Computed values

Task: estimate the DFT-PBEsol result for orthorhombic LiP₃Si₂ in Imm2.
Answer: frequency of the highest optical mode at Γ in the computed cell 519.4 cm^-1

Task: estimate the DFT-PBEsol result for HfZrGe2As2 in P4mm.
Answer: electronic DOS in a window of about ±0.2 eV centered on the Fermi energy 0.342 states/eV per atom, G_VRH 77.86 GPa, Hill Young's modulus EH 193.0 GPa, C11 232.9 GPa, C12 72.12 GPa and C13 65.54 GPa